Crystal & Case & Functional & Remark & Result \\
\hline
bare hexagonal La2O3(0001) & reaction La(hfac)3* + 3 H* (on O) → La vacancy holding 3 H + La(hfac)3(g) at a top La atom (originally bonded to 6 O), 1.20 nm² cell & RPBE//r2SCAN+rVV10 & not checked against measurements; a state may be metastable; crowded by its periodic images & energy change on desorption of the etch product -1.20 eV \\
a-Ga-Zn-O (cation ratio Ga:Zn = 5:1) & O atom (bonded to 3 Ga; 2.76 Å from the defect) at interstitial H (charge -1; as H on metal; nearest metals Ga at 1.6 Å, Ga at 2.5 Å, Ga at 2.8 Å, Ga at 3.0 Å and Ga at 3.3 Å) & LAK on r2SCAN geometries & such values missed their lab check; a learned potential made the glass; usually not the lowest form at this charge & C_Q(¹⁷O) 5.09 MHz \\
wurtzite ZnO doped with 8.33% Ca on the cation sites & (0001) thin film under +2% biaxial strain, one quasirandom Zn44Ca4O48 supercell & DFT (PBEsol) & not checked against measurements & kt2 (electromechanical coupling) 16.7 % \\
gas-phase dissociative electron attachment e⁻ + TiCp2Me → TiCp2 + CH3⁻ & - & B2GP-PLYP-D3(BJ)//ωB97X-D3(BJ) & not checked against measurements & thermodynamic threshold (T = 0 K) 2.22 eV \\
Cr(CO)6 adsorbed on bare NiSi(010), in the setting Pnma, whose b is the shortest axis & coverage 0.89 per nm², intact & r2SCAN+rVV10 & the thin slab distorts; the surface is metastable, as it has a lower form; at best metastable, as a reacted form is lower in r2SCAN+rVV10 & adsorbate charge state from Bader charge analysis (net charge, electron gain negative) -1.79 e; change in work function on adsorption (ΔΦ) 0.42 eV \\
phosphosilicate glass (P/Si molar ratio 0.125, simulated as Si32P4O74) & one Cl2 molecule & transition-state theory on r2SCAN on r2SCAN+rVV10 geometries & not checked against measurements; the glass is a bond-switching model; uncertain by an order of magnitude or more; a real film may be far more permeable; in some cells what the saddle joins is unconfirmed, or the top is approximate, as no saddle converged, or the gas only turns or shifts at the saddle & log10 P (P in mol m⁻¹ s⁻¹ Pa⁻¹, dilute gas, 25 °C, median of 5 cells) -50.2; log10 P (P in mol m⁻¹ s⁻¹ Pa⁻¹, dilute gas, 200 °C, median of 5 cells) -37.5; log10 P (P in mol m⁻¹ s⁻¹ Pa⁻¹, dilute gas, 400 °C, median of 5 cells) -31.1; log10 P (P in mol m⁻¹ s⁻¹ Pa⁻¹, dilute gas, 900 °C, median of 5 cells) -24.4 \\
amorphous InGaZnO4 of low density (5.53 g/cm³) & O atom (bonded to 2 Ga and 2 Zn at 1.82 to 2.09 Å), defect-free, quenched sample 3 & DFT (r2SCAN) & such values missed their lab check; a learned potential made the glass; the sign means little, as η is near 1 & C_Q(¹⁷O) -2.69 MHz; η_Q 0.99 \\
wurtzite ZnO & sodium-for-zinc substitution, defect charge -1, conc. 1E20 cm-3, w/o free-carrier scattering, directional avg. & PBEsol (partly with r2SCAN force constants) + T-matrix and Boltzmann transport & the same calculation in r2SCAN missed its lab check on dopants that give free carriers; the defect's scattering is probably a little low & lattice thermal conductivity κ_L at room temperature including only the force-constant perturbation of the defect 37.1 W/m·K \\